Simulation summary

| Compound | Symmetry | Case | Functional | Surface energy [J/m2] |
|---|---|---|---|---|
| CuAu-ordered In0.5Ga0.5Sb | - | (110) face | r2SCAN+rVV10 | 0.7 |
| Zn2Sn2AsP3 | #5 | (210) face | DFT (r2SCAN) | 0.8 |
| K2ZnBr4 | P21/m | (11-2) surface | r2SCAN+rVV10 | 0.2 |
| La5AuTe4 | #87 | (110) face | r2SCAN+rVV10 | 0.8 |